Simulation summary

PBEsol+D4 predicts that In2GaBAs4 (Pmm2) has a GH of 36.74 GPa, an E_VRH of 94.13 GPa, a Voigt-Reuss-Hill Poisson ratio ν_VRH of 0.281, an empirical-model Hv of 5.548 GPa, a longitudinal sound velocity vl (polycrystalline) of 4.598 km s⁻¹ and an aggregate shear-wave velocity VS of 2.538 km s⁻¹. SevenNet-l3i5 (machine-learned potential) gives BeCd4Se2Te3 (#8) a GH of 14.69 GPa, an E_VRH of 39.24 GPa, a Voigt-Reuss-Hill Poisson ratio ν_VRH of 0.336, a longitudinal sound velocity vl (polycrystalline) of 3.317 km s⁻¹, an aggregate shear-wave velocity VS of 1.650 km s⁻¹ and a ΘD (elastic) of 175.9 K.